DFT results

Task: estimate the GGA-PBEsol result for Ga2AlAs2Sb (Pm).
Answer: computed largest energy gap near the Fermi level 0.281 eV and computed energy gap between occupied and unoccupied states 0.281 eV

Q: What does r²SCAN give for the (100) surface of rutile CrO2 (P42/mnm) (4.4 Å film)?
A: The surface energy γ is 1.25 J m-2.